DFT results

- Pu3PbH in Pm-3m: r²SCAN avg. Bader vol. (Pu) 24.8 Å3, avg. Bader vol. (Pb) 35.4 Å3, avg. Bader vol. (H) 6.3 Å3
- orthorhombic SrCaAuGa in Amm2, #38: r²SCAN avg. Bader vol. (Sr) 21.5 Å3, avg. Bader vol. (Ca) 16.8 Å3, avg. Bader vol. (Au) 39.5 Å3, avg. Bader vol. (Ga) 34.8 Å3
- orthorhombic LuBiRu2O7 in Imma, #74: r²SCAN avg. Bader vol. (Lu) 11.8 Å3, avg. Bader vol. (Bi) 16.2 Å3, avg. Bader vol. (Ru) 11.1 Å3, avg. Bader vol. (O) 11.8 Å3
- tetragonal VMnB4 in I-4m2, #119: r²SCAN avg. Bader vol. (V) 8.0 Å3, avg. Bader vol. (Mn) 8.3 Å3, avg. Bader vol. (B) 7.7 Å3
- TaRu3 in Pnma: r²SCAN avg. Bader vol. (Ta) 12.8 Å3, avg. Bader vol. (Ru) 15.2 Å3
- Rb2LiAlH6 in P-3m1: r²SCAN avg. Bader vol. (Rb) 27.9 Å3, avg. Bader vol. (Li) 3.4 Å3, avg. Bader vol. (Al) 4.5 Å3, avg. Bader vol. (H) 13.6 Å3
- monoclinic Ba4SiAt4 in C2/m, #12: r2SCAN+rVV10 avg. Bader vol. (Ba) 31.5 Å3, avg. Bader vol. (Si) 53.8 Å3, avg. Bader vol. (At) 62.4 Å3
- orthorhombic Fe5Ga3Si2 in Cmcm, #63: r²SCAN avg. Bader vol. (Fe) 11.5 Å3, avg. Bader vol. (Ga) 14.9 Å3, avg. Bader vol. (Si) 14.7 Å3
- wurtzite-stannite Cu2MnSiS4: r²SCAN avg. Bader vol. (Cu) 13.7 Å3, avg. Bader vol. (Mn) 13.7 Å3, avg. Bader vol. (Si) 6.0 Å3, avg. Bader vol. (S) 25.0 Å3
- hexagonal La10Sn3As3 in P-62m, #189: r²SCAN avg. Bader vol. (La) 27.6 Å3, avg. Bader vol. (Sn) 40.5 Å3, avg. Bader vol. (As) 34.4 Å3
- orthorhombic Ba2Pa(SH)S4 in Cmc2_1, #36: r2SCAN+rVV10 avg. Bader vol. (Ba) 25.9 Å3, avg. Bader vol. (Pa) 19.3 Å3, avg. Bader vol. (H) 5.3 Å3, avg. Bader vol. (S) 30.4 Å3
- orthorhombic ScNi5Ge2 in Immm, #71: r²SCAN avg. Bader vol. (Sc) 11.2 Å3, avg. Bader vol. (Ni) 12.8 Å3, avg. Bader vol. (Ge) 14.9 Å3
- rhombohedral Ba2RhPdGa6 in R-3m, #166: r²SCAN avg. Bader vol. (Ba) 27.9 Å3, avg. Bader vol. (Rh) 22.0 Å3, avg. Bader vol. (Pd) 24.5 Å3, avg. Bader vol. (Ga) 20.1 Å3
- monoclinic Sc3Ta2WC6 in C2/m, #12: r²SCAN avg. Bader vol. (Sc) 8.9 Å3, avg. Bader vol. (Ta) 10.7 Å3, avg. Bader vol. (W) 11.5 Å3, avg. Bader vol. (C) 13.0 Å3
- tetragonal CaNi9Sn2 in P4/mbm, #127: r²SCAN avg. Bader vol. (Ca) 12.4 Å3, avg. Bader vol. (Ni) 12.6 Å3, avg. Bader vol. (Sn) 17.9 Å3
- monoclinic CsRbAg2HfTe4 in P2, #3: r2SCAN+rVV10 avg. Bader vol. (Cs) 38.2 Å3, avg. Bader vol. (Rb) 30.6 Å3, avg. Bader vol. (Ag) 24.5 Å3, avg. Bader vol. (Hf) 16.7 Å3, avg. Bader vol. (Te) 45.6 Å3